First-principles data

1. Ag4Pd3Sr2 in Fmmm, #69: DFT (LDA) density of states within about 0.2 eV of the Fermi level 0.315 states/eV per atom